First-principles data

Q: What does DFT-PBEsol give for Sn₈GePb₇ in P4̄, No. 81 (-1.6% biaxial strain in the (110) plane)?
A: The average DOS within approximately ±0.4 eV of the Fermi level is 0.200 states/eV per atom and the mean in-plane stress σ∥ (positive = tensile) is -0.976 GPa.

Task: estimate the DFT (LDA) result for Sn₄SeS₅Te₂ in P1, No. 1 (on the lattice of Pt4SeS5Te2).
Answer: average DOS within approximately ±0.4 eV of the Fermi level 0.241 states/eV per atom

Task: estimate the DFT-PBEsol result for the Nb-Co-Ni-Ag compound NbCo₃NiAg in Cc, No. 9.
Answer: average DOS within approximately ±0.4 eV of the Fermi level 1.157 states/eV per atom, spin polarisation near the Fermi level -38.39 %, largest atomic spin magnetic moment 0.821 μB and ΔE vs. R3m order 2.910 meV/atom

Q: What does vdW-DF-C09 give for Hf₃Ti₂Se₇Te₃ in P3m1, No. 156 (on the lattice of Hf3Zr2Se7Te3)?
A: The average DOS within approximately ±0.4 eV of the Fermi level is 0.382 states/eV per atom.

Task: estimate the DFT-PBEsol result for the U-Co-Ni-In compound UCo₂Ni₂In in Pm, No. 6.
Answer: average DOS within approximately ±0.4 eV of the Fermi level 1.197 states/eV per atom and ΔE vs. Imm2 order -2.524 meV/atom

Q: What does HISS give for the V-Pd compound V₇Pd₉ in I4/mmm, No. 139 (on the lattice of Mn7Pd9)?
A: The average DOS within approximately ±0.4 eV of the Fermi level is 0.523 states/eV per atom.

Task: estimate the DFT (LDA) result for Ir₄SiGe in Pmn2₁, No. 31 (+5.4% shear strain between [100] and [001]).
Answer: average DOS within approximately ±0.4 eV of the Fermi level 0.534 states/eV per atom

Q: What does DFT-PBEsol give for InGaAl10N10As2 in P1 (+3% uniaxial strain along [100])?
A: The average DOS within approximately ±0.4 eV of the Fermi level is 0.080 states/eV per atom, the strain energy is 4.950 meV/atom and the tension-positive uniaxial stress is 4.424 GPa.

Task: estimate the DFT-PBEsol result for zirconium silicide (Zr₂Si) in Pnma, No. 62 (+1.2% biaxial strain in the (001) plane).
Answer: average DOS within approximately ±0.4 eV of the Fermi level 0.986 states/eV per atom, strain energy 2.844 meV/atom and mean in-plane stress σ∥ (positive = tensile) 2.300 GPa

Q: What does DFT-r2SCAN give for Ag₃Te₆BrCl₂ in P1, No. 1 (at 6 GPa) (remark: doubtful: the average over energy may be far from the value at the Fermi level itself, and can even change the other way)?
A: The average DOS within approximately ±0.4 eV of the Fermi level is 0.206 states/eV per atom.

Q: What does optB88-vdW give for NbMo₃S₇Se in Cm, No. 8?
A: The average DOS within approximately ±0.4 eV of the Fermi level is 0.301 states/eV per atom.

Q: What does DFT (LDA) give for ZrIr₂SiGe in I4mm, No. 107?
A: The average DOS within approximately ±0.4 eV of the Fermi level is 0.370 states/eV per atom.

Q: What does DFT-PBEsol give for VNi3Se4 in P-42m?
A: The average DOS within approximately ±0.4 eV of the Fermi level is 0.856 states/eV per atom and the ΔE vs. P4̄3m order is 101.8 meV/atom.

Q: What does DFT-PBEsol give for niobium tungsten rhenium selenide (Nb₂WReSe₈) in Pmm2, No. 25?
A: The average DOS within approximately ±0.4 eV of the Fermi level is 0.493 states/eV per atom and the largest atomic spin magnetic moment is 0.000 μB.

Q: What does DFT-r2SCAN give for BaSrNi2Rh4In8 in P2/m (on the lattice of BaSrIr2Rh4In8)?
A: The average DOS within approximately ±0.4 eV of the Fermi level is 0.536 states/eV per atom.

Task: estimate the DFT-PBEsol result for USbBi in P4/nmm, No. 129 (+1.2% biaxial strain in the (001) plane).
Answer: average DOS within approximately ±0.4 eV of the Fermi level 2.295 states/eV per atom, largest atomic spin magnetic moment 2.011 μB, strain energy 4.717 meV/atom and mean in-plane stress σ∥ (positive = tensile) 2.113 GPa

Q: What does DFT-PBEsol give for the Pt-Al compound Pt₂Al in Pnma, No. 62 (+1.5% biaxial strain in the (100) plane)?
A: The average DOS within approximately ±0.4 eV of the Fermi level is 0.378 states/eV per atom, the strain energy is 7.076 meV/atom and the mean in-plane stress σ∥ (positive = tensile) is 5.205 GPa.

Q: What does DFT-PBEsol give for calcium titanium oxide (CaTi₂O₄) in Cmcm, No. 63?
A: The average DOS within approximately ±0.4 eV of the Fermi level is 0.411 states/eV per atom.

Task: estimate the r²SCAN-L result for TaMo₃Se₆Te₂ in Cm, No. 8.
Answer: average DOS within approximately ±0.4 eV of the Fermi level 0.387 states/eV per atom

Q: What does DFT-PBEsol give for the Ni-Au compound Ni₄Au₃ in I4/mmm, No. 139 (no spin)?
A: The average DOS within approximately ±0.4 eV of the Fermi level is 1.617 states/eV per atom and the total energy relative to the FM-initialised calculation is 24.19 meV per Ni atom.

Task: estimate the r²SCAN+D3(BJ) result for PtPdSe₃S in C2/m, No. 12 (P-1 order with 46% unlike pairs).
Answer: average DOS within approximately ±0.4 eV of the Fermi level 0.286 states/eV per atom and ΔE vs. Cm order -22.44 meV/atom

Q: What does DFT-r2SCAN give for tin titanium selenide (SnTiSe₄) in P4̄2c, No. 112 (at 3 GPa)?
A: The average DOS within approximately ±0.4 eV of the Fermi level is 0.172 states/eV per atom.

Task: estimate the SOGGA11 result for calcium manganese phosphide (CaMn₂P₂) in I4/mmm, No. 139 (no spin).
Answer: average DOS within approximately ±0.4 eV of the Fermi level 1.017 states/eV per atom

Q: What does optB88-vdW give for gold nickel arsenide (Au₅NiAs) in P4/mmm, No. 123?
A: The average DOS within approximately ±0.4 eV of the Fermi level is 0.692 states/eV per atom.

Q: What does DFT-PBEsol give for NpCu4Al8 in I4/mmm (+4.5% biaxial strain in the (001) plane, other dimensions held) (remark: doubtful)?
A: The average DOS within approximately ±0.4 eV of the Fermi level is 0.709 states/eV per atom and the strain energy is 46.84 meV/atom.

Q: What does optB86b-vdW give for V₆ON₅ in I4/mmm, No. 139 (on the lattice of Nb6ON5)?
A: The average DOS within approximately ±0.4 eV of the Fermi level is 0.922 states/eV per atom, the spin polarisation near the Fermi level is -2.20 % and the largest atomic spin magnetic moment is 0.391 μB.

Task: estimate the AM05 result for hafnium silicide (Hf₅Si₃) in P6₃/mcm, No. 193.
Answer: average DOS within approximately ±0.4 eV of the Fermi level 0.484 states/eV per atom

Q: What does BEEF-vdW give for Zr₄HfTaMo₂C₈ in C2/m, No. 12 (+2% biaxial strain in the (001) plane, other dimensions held)?
A: The average DOS within approximately ±0.4 eV of the Fermi level is 0.370 states/eV per atom.

Task: estimate the r²SCAN+rVV10 result for TiTa₃Si₂C₆ in P3m1, No. 156.
Answer: average DOS within approximately ±0.4 eV of the Fermi level 0.235 states/eV per atom

Task: estimate the DFT-PBEsol result for the Ti-Al-Mo compound TiAlMo₁₂ in P2/m, No. 10 (at 6 GPa).
Answer: average DOS within approximately ±0.4 eV of the Fermi level 0.605 states/eV per atom

Task: estimate the DFT-r2SCAN result for the Y-Lu-Zn-Al compound Y₂LuZn₆Al₆ in Fmmm, No. 69.
Answer: average DOS within approximately ±0.4 eV of the Fermi level 0.249 states/eV per atom, isotropic shear modulus μ (Hill approximation) 58.78 GPa, polycrystalline Young's modulus (Hill) 144.9 GPa, Hill-averaged Poisson ratio 0.233, speed of sound (longitudinal, polycrystalline) 5.491 km s⁻¹ and speed of sound (shear waves, polycrystal) 3.241 km s⁻¹

Q: What does DFT-PBEsol give for CaGaSn in P63/mmc?
A: The average DOS within approximately ±0.4 eV of the Fermi level is 0.182 states/eV per atom.